Simulation summary

At the DFT (r2SCAN) level, SrNd3Te4 (P63mc) shows an average interband ε_2 from 800 to 2500 nm of 19.6, a volume-normalized absorption cross-section of a small spherical particle in water, averaged over λ = 700–1350 nm of 18.8 μm² per μm³ and a volume-normalized absorption cross-section of a small spherical particle in water, averaged over λ = 400–700 nm of 16.9 μm² per μm³.
According to DFT (r2SCAN), tetragonal Na₇SrMgPd (P4mm) has an average interband ε_2 from 800 to 2500 nm of 11.9, a volume-normalized absorption cross-section of a small spherical particle in water, averaged over λ = 700–1350 nm of 2.7 μm² per μm³ and a volume-normalized absorption cross-section of a small spherical particle in water, averaged over λ = 400–700 nm of 99.9 μm² per μm³.
At the DFT (r2SCAN) level, cubic NbNi₄Zn (F4̄3m) shows an average interband ε_2 from 800 to 2500 nm of 61.1, a volume-normalized absorption cross-section of a small spherical particle in water, averaged over λ = 700–1350 nm of 3.8 μm² per μm³ and a volume-normalized absorption cross-section of a small spherical particle in water, averaged over λ = 400–700 nm of 12.6 μm² per μm³.
According to DFT (r2SCAN), orthorhombic VRuRh₆Ir (Cmmm) has an average interband ε_2 from 800 to 2500 nm of 111.2, a volume-normalized absorption cross-section of a small spherical particle in water, averaged over λ = 700–1350 nm of 1.6 μm² per μm³ and a volume-normalized absorption cross-section of a small spherical particle in water, averaged over λ = 400–700 nm of 6.1 μm² per μm³.
According to DFT (r2SCAN), La2Cd17 (R-3m) has an average interband ε_2 from 800 to 2500 nm of 55.1, a volume-normalized absorption cross-section of a small spherical particle in water, averaged over λ = 700–1350 nm of 3.4 μm² per μm³ and a volume-normalized absorption cross-section of a small spherical particle in water, averaged over λ = 400–700 nm of 12.0 μm² per μm³.
According to DFT (r2SCAN), Nb2ON2F (C2/m) has an average interband ε_2 from 800 to 2500 nm of 3.3, a volume-normalized absorption cross-section of a small spherical particle in water, averaged over λ = 700–1350 nm of 8.2 μm² per μm³ and a volume-normalized absorption cross-section of a small spherical particle in water, averaged over λ = 400–700 nm of 9.1 μm² per μm³.